compound; case; theory; remark; energy of the initial state relative to the neutral site alone and NH3 in the gas [eV]
O vacancy near the interface of SiO₂ on both polar faces of 4H-SiC; 3.1 Å into the amorphous SiO2 from interface 1, the Si face, (0001), of 4H-SiC against SiO2, total charge 0, reaction: Si-Si + NH3 → Si-NH2 + H-Si; RPBE; "one path at one site in one model; the bonds that change differ from those named; an end point may not be fully relaxed; the reactants have a lower arrangement; not checked against measurements"; 1.49